First-principles data

When aragonite-type LaBO₃ is calculated with hybrid DFT (HSE06), the calculated least direct gap is 6.72 eV.
We ran DFT (r2SCAN) on a (116)-oriented Cu₂DyGe₂ surface [I4/mmm, no. 139] and found that its work function is 4.07 eV.